Computed values

Compound & Case & Functional & Remark & Result \\
\hline
gas-phase dissociative electron attachment e⁻ + ZnMe(NMe2) → ZnMe⁻ + NMe2 & - & PBE0-D3(BJ)//ωB97X-D3(BJ) & not checked against measurements & thermodynamic threshold (T = 0 K) 2.05 eV \\
interstitial O in non-crystalline Ga$_{2}$O$_{3}$ & site where the 0 charge state forms a peroxide anion, each O coordinated to two Ga, at 2.07 and 2.08 Å for one O and 1.92 and 1.96 Å for the other & hybrid DFT (HSE06) & a learned potential made the glass; not checked against measurements, and a related check on crystals missed; one site in one model & transition level (0/2-) above E$_{v}$ 1.96 eV \\
Si(100)-(2×1), with one NH2 and one H on each dimer, and every NH2 on the same side of the row & recoil ejection of Si(NH2) from the surface, surface-normal impulse toward the vacuum on all of Si(NH$_{2}$), linked to the slab by 3 Si–Si bonds, its Si located 2.25 Å below the uppermost atom, 1.18 nm² cell at 0 K & HSE06 on r²SCAN geometries & the same calculation in r2SCAN missed its lab check on differences between elements' cohesive energies & unrelaxed binding energy of Si(NH$_{2}$) (cost of removal as a neutral unit, all atoms fixed) 6.28 eV \\
[Ta(NO$_{2}$)(OH)$_{4}$(H$_{2}$O)] in water & distorted octahedral, singlet, ligand bound by 1 O; ligand, in any protonation state: nitrite & B3LYP-D4/C-PCM with no outer waters & - & highest ν$_{harm}$ 3819 cm⁻¹ \\